Simulation summary

PBEsol run on Si: silicon with 1 Ga added and 3 Si removed, structure 4a98e5 finished: energy from the start = -0.47 eV
PBEsol run on HfO2: polar orthorhombic HfO2 with 2 H added, in charge state +2, structure 683e0c finished: energy from the start = -0.65 eV